| formula | space group | functional | calculated band gap [eV] | measured |
|---|---|---|---|---|
| tetragonal calcium cadmium molybdenum oxide (CaCdMo₂O₈) | I-4 | DFT-LDA | 2.52 | - |
| CaF2 | Fm-3m | DFT-LDA | 6.88 | band gap 12.0 eV (fluorite) |